Simulation summary

Within r²SCAN+rVV10, the band of the skeletal bend at CH bonded to two C and Hf (mixed with the bend of CH bonded to two C and Hf; skeletal bend at Hf bonded to 10 C, Cl and O; the higher in wavenumber of 2 such; 4 modes per cell) at the reacting site before the step O-Hf(C5H5)2Cl* + H2O → O-Hf(C5H5)2(OH)* + HCl (earlier: HfCp2Cl2 binds at O-H and loses Cl as HCl) on α-cristobalite SiO2(101) with 4.9 single silanols per nm² (1.6 nm² cell) (remark: not checked against measurements) is found to have a surface-normal component of the infrared intensity per cell of 2.7 km/mol.